Simulation summary

Calculations on K5PS in P4/mmm with PBEsol yield a modulus of rigidity (Hill average) of 11.75 GPa, an aggregate Young's modulus Y (VRH) of 29.24 GPa, an elastic constant C11 of 38.60 GPa, an elastic constant C12 of 6.38 GPa and an elastic constant C13 of 13.54 GPa.